Calculated properties

Ba6SrZrB6O18 in R-3
functional: r2SCAN
electronic band gap at the r2SCAN level without SOC: 4.69 eV

Pb3As2Te6 in R-3m
functional: r2SCAN
electronic band gap at the r2SCAN level without SOC: 0.44 eV

Al4PbO7 in Pmn2_1
functional: r2SCAN
electronic band gap at the r2SCAN level without SOC: 4.22 eV

Sn2KCsO3 in R-3m
functional: r2SCAN
electronic band gap at the r2SCAN level without SOC: 1.37 eV